## tetragonal BaGdO (space group P4/nmm)
r²SCAN results
total magnetic moment per atom: 0.00 μ_B/atom

## trigonal Be<sub>2</sub>O<sub>8</sub>P<sub>2</sub>V (space group P-3c1)
r²SCAN+U results
total magnetic moment per atom: 0.00 μ_B/atom

## orthorhombic NiO<sub>3</sub>SrZn (space group Pmc2<sub>1</sub>)
r²SCAN+U results
total magnetic moment per atom: 0.00 μ_B/atom

## monoclinic O<sub>12</sub>SiV<sub>5</sub> (space group P2/m)
r²SCAN+U results
total magnetic moment per atom: 0.00 μ_B/atom

## monoclinic AlAsCaO<sub>6</sub>Sr (space group Cm)
r²SCAN results
total magnetic moment per atom: 0.00 μ_B/atom

## trigonal B<sub>16</sub>O<sub>3</sub>TiY<sub>10</sub> (space group P-3m1)
r²SCAN results
total magnetic moment per atom: 0.00 μ_B/atom

## triclinic O<sub>7</sub>Rb<sub>2</sub>Se<sub>2</sub> (space group P1)
r²SCAN results
total magnetic moment per atom: 0.00 μ_B/atom

## tetragonal Cd<sub>3</sub>Fe<sub>4</sub>Ga<sub>4</sub>MnS<sub>16</sub> (space group P-42m)
r²SCAN results
remark: the magnetic order is undecided
total magnetic moment per atom: 0.18 μ_B/atom

## Li6Mn2ON2S (space group P4mm)
r²SCAN results
total magnetic moment per atom: 0.00 μ_B/atom

## Sn2SiO4 (space group R-3)
r²SCAN+rVV10 results
total magnetic moment per atom: 0.00 μ_B/atom

## orthorhombic FeSi<sub>2</sub>Y (space group Cmcm)
r²SCAN results
total magnetic moment per atom: 0.00 μ_B/atom

## Li2YbMgS3 (space group Pnma)
r²SCAN results
total magnetic moment per atom: 0.00 μ_B/atom

## CaIrO4 (space group P2/c)
HSE06 results
total magnetic moment per atom: 0.00 μ_B/atom

## monoclinic As<sub>5</sub>GaSn<sub>3</sub> (space group Cm)
r²SCAN+rVV10 results
total magnetic moment per atom: 0.00 μ_B/atom

## triclinic Ag<sub>2</sub>O<sub>5</sub>S<sub>2</sub> (space group P1)
r²SCAN+rVV10 results
total magnetic moment per atom: 0.00 μ_B/atom

## orthorhombic F<sub>4</sub>KNd (space group Pnma)
r²SCAN0 results
remark: 4f moments left out
total magnetic moment per atom: 0.00 μ_B/atom

## triclinic ordered Ba<sub>1.5</sub>Sr<sub>0.5</sub>CuSe<sub>2</sub> (space group P1)
r²SCAN results
total magnetic moment per atom: 0.00 μ_B/atom

## trigonal AlCaF<sub>6</sub>Li (space group P-31c)
r²SCAN+rVV10 results
total magnetic moment per atom: 0.00 μ_B/atom

## rhombohedral F<sub>5</sub>LiMnNa<sub>4</sub>O (space group R3m)
r²SCAN+U results
total magnetic moment per atom: 0.00 μ_B/atom

## LaScHfO5 (space group C2/m)
r²SCAN results
total magnetic moment per atom: 0.00 μ_B/atom

## monoclinic BeH<sub>6</sub>Rb<sub>2</sub>Sr (space group C2/m)
r²SCAN results
total magnetic moment per atom: 0.00 μ_B/atom

## monoclinic Al<sub>3</sub>Cs<sub>4</sub>Cu<sub>5</sub>F<sub>24</sub> (space group C2/m)
r²SCAN+U results
remark: the magnetic order is undecided
total magnetic moment per atom: 0.06 μ_B/atom

## trigonal AlNiO<sub>6</sub>Ta (space group P-31m)
r²SCAN+U results
total magnetic moment per atom: 0.00 μ_B/atom

## rhombohedral Ca<sub>3</sub>CuO<sub>6</sub>Os (space group R-3c)
r²SCAN+U results
total magnetic moment per atom: 0.00 μ_B/atom

## cubic CrGe (space group P2<sub>1</sub>3)
r²SCAN results
total magnetic moment per atom: 0.00 μ_B/atom

## tetragonal KMnTe<sub>2</sub> (space group I-4m2)
r²SCAN results
total magnetic moment per atom: 1.00 μ_B/atom

## tetragonal Be<sub>6</sub>Co<sub>5</sub>Cu<sub>3</sub> (space group P4/mmm)
r²SCAN results
remark: the magnetic order is undecided
total magnetic moment per atom: 0.00 μ_B/atom

## Cs2ErGaBr6 (space group P21/c)
r²SCAN+rVV10 results
remark: 4f moments left out
total magnetic moment per atom: 0.00 μ_B/atom

## orthorhombic Cr<sub>2</sub>Si (space group Pmmn)
r²SCAN results
total magnetic moment per atom: 0.00 μ_B/atom

## monoclinic GeMn<sub>2</sub>Se<sub>5</sub> (space group P2<sub>1</sub>/m)
r²SCAN+rVV10 results
total magnetic moment per atom: 0.78 μ_B/atom

## Mo3CrC3 (space group P63/mmc)
r²SCAN results
total magnetic moment per atom: 0.22 μ_B/atom

## orthorhombic BaCuTe<sub>3</sub>Y (space group Cmcm)
r²SCAN+rVV10 results
total magnetic moment per atom: 0.00 μ_B/atom